Calculated properties

r2SCAN+U gives YMn3(BO3)4 (R3) an electron effective mass in the ab plane of 1.7 m0 and an electron effective mass along the c axis of 3.4 m0. DFT (r2SCAN) gives NiCm6Si2S14 (P3) an electron effective mass in the ab plane of 20 m0 and an electron effective mass along the c axis of 9.8 m0. r2SCAN+U predicts that BiMnO3 (P21/c) has an electron effective mass along b of 0.69 m0, an effective mass m_n* for electrons 9° away from [101] of 1.1 m0 and an effective mass m_n* for electrons 10° away from [10−1] of 2.7 m0. DFT (r2SCAN) gives NaLiRuCl6 (P-31c) an electron effective mass in the ab plane of 20 m0 and an electron effective mass along the c axis of 14 m0. DFT (r2SCAN) gives Na2S5 (Pba2) an electron effective mass along b of 0.45 m0, an electron effective mass m_e* along the a direction of 0.86 m0 and an electron effective mass along the c axis of 3.2 m0. r2SCAN+rVV10 gives CsNdZnTe3 (Cmcm) an electron effective mass m_e* along the a direction of 0.24 m0, an electron effective mass along the c axis of 1.2 m0 and an electron effective mass along b of 2.9 m0. r2SCAN+U predicts that Li4CrVO6 (C2) has an effective mass m_n* for electrons 6° away from [101] of 6.7 m0, an effective mass m_n* for electrons 6° away from [10−1] of 9.6 m0 and an electron effective mass along b of 19 m0. DFT (r2SCAN) gives AgAsSe2 (R-3m) an electron effective mass in the ab plane of 0.14 m0 and an electron effective mass along the c axis of 0.24 m0. DFT (r2SCAN) predicts that AgZrO(PO4) (C2/c) has an electron effective mass along b of 0.45 m0, a conduction-band effective mass at 3° from the a axis of 0.63 m0 and an electron mass 3° off the ab-plane normal of 0.68 m0. r2SCAN+rVV10 predicts that RbNaZrBr6 (P-31c) has an electron effective mass in the ab plane of 9.1 m0 and an electron effective mass along the c axis of 9.5 m0. DFT (r2SCAN) gives La6Ge2RuS14 (P3) an electron effective mass in the ab plane of 2.4 m0 and an electron effective mass along the c axis of 0.88 m0. DFT (r2SCAN) gives Rb2Pa(BO3)2 (R-3m) an electron effective mass in the ab plane of 1.8 m0 and an electron effective mass along the c axis of 2.5 m0. r2SCAN+rVV10 gives Pa2TeCl8 (C2/m) an electron effective mass along the c axis of 8.8 m0 and an electron effective mass perpendicular to the bc plane of 43 m0. r2SCAN+rVV10 gives C20H12N2O2 (P-1) an effective mass m_n* for electrons 13° away from [1−10] of 2.0 m0 and an effective mass m_n* for electrons 17° away from [110] of 3.2 m0. r2SCAN+rVV10 gives C2H6OS (P21/c) an effective mass m_n* for electrons 2° away from [101] of 1.1 m0 and an effective mass of electrons in the plane perpendicular to that direction of 0.89 m0. r2SCAN+rVV10 predicts that NaHgAlCl6 (C2) has an electron effective mass along [101] of 0.34 m0, an effective mass m_n* for electrons 7° away from [10−1] of 1.3 m0 and an electron effective mass along b of 1.4 m0. r2SCAN+rVV10 gives C18H54B2P2Si4 (P-1) an effective mass m_n* for electrons 21° away from [1−1−1] of 0.67 m0, a conduction-band effective mass at 17° from the a axis of 0.77 m0 and an effective mass m_n* for electrons 7° away from [01−1] of 0.89 m0. DFT (r2SCAN) predicts that La2AcGaN4 (Cmcm) has an electron effective mass m_e* along the a direction of 0.27 m0, an electron effective mass along b of 0.53 m0 and an electron effective mass along the c axis of 0.75 m0. r2SCAN+rVV10 predicts that C30H30Dy2N2O16 (P-1) has a conduction-band effective mass 22° off the ac-plane normal of 21 m0. r2SCAN+U predicts that CoF3 (I4/mcm) has an electron effective mass in the ab plane of 20 m0. DFT (r2SCAN) gives PtSi64 (R-3m) an electron effective mass in the ab plane of 0.41 m0 and an electron effective mass along the c axis of 0.34 m0. DFT (r2SCAN) predicts that BaAgInF6 (P312) has an electron effective mass in the ab plane of 0.57 m0 and an electron effective mass along the c axis of 0.66 m0. DFT (r2SCAN) gives ordered PbZr0.75Ti0.25O3 (Pm) an electron effective mass along the c axis of 0.86 m0, an electron effective mass along b of 4.8 m0 and an electron effective mass m_e* along the a direction of 16 m0. DFT (r2SCAN) predicts that Sc2Zr8O19 (P-4m2) has an electron effective mass in the ab plane of 0.70 m0. r2SCAN+U gives CoAlO3 (R-3) an electron effective mass in the ab plane of 2.7 m0 and an electron effective mass along the c axis of 1.9 m0. r2SCAN+U gives MgNi(TeO3)2 (C2/c) an effective mass m_n* for electrons 10° away from [101] of 2.0 m0, an effective mass m_n* for electrons 25° away from [10−1] of 2.4 m0 and an electron effective mass along b of 4.2 m0. r2SCAN+U predicts that Li2CuCo2O6 (C2/m) has an electron effective mass m_e* along the a direction of 5.0 m0, an electron effective mass along b of 38 m0 and an effective mass of electrons along the ab-plane normal of 48 m0. r2SCAN+U gives UNb2O6 (C2/m) an electron effective mass along the c axis of 3.1 m0, an electron effective mass perpendicular to the bc plane of 10 m0 and an electron effective mass along b of 13 m0. DFT (r2SCAN) predicts that K3ErSb2O6 (P-3m1) has an electron effective mass in the ab plane of 0.68 m0 and an electron effective mass along the c axis of 1.0 m0. DFT (r2SCAN) predicts that Pm6TcO12 (R-3) has an electron effective mass in the ab plane of 8.2 m0 and an electron effective mass along the c axis of 5.2 m0. r2SCAN+rVV10 predicts that C10H16Cl3N5Os (C2/c) has an effective mass m_n* for electrons 21° away from [10−1] of 18 m0 and an effective mass m_n* for electrons 21° away from [101] of 31 m0. r2SCAN+U+rVV10 gives Rb3MnGe2Br9 (P-3m1) an electron effective mass in the ab plane of 0.33 m0 and an electron effective mass along the c axis of 0.37 m0.